First-principles data

Q: What does r2SCAN give for the (100) surface of ScRhPtIn (space group I-4m2) (10.7 Å film)?
A: The density of states N(E) averaged over approximately EF ± 0.2 eV is 0.411 states/eV per atom.

Q: What does r2SCAN+SOC give for the (001) surface of CaIrGa₄ intermetallic (space group Pmma) (13.8 Å slab)?
A: The density of states N(E) averaged over approximately EF ± 0.2 eV is 0.391 states/eV per atom.